Simulation summary

Within GGA-PBEsol, SnSiC2 in P-4m2 is found to have a lattice constant a of 3.304 Å, a lattice constant c of 4.719 Å, a density of 5.505 g/cm³, a mean distance to the nearest neighbour of 1.982 Å, a shortest distance from Si to its first shell of neighbours of 1.928 Å and a longest distance from Si to its first shell of neighbours of 1.928 Å.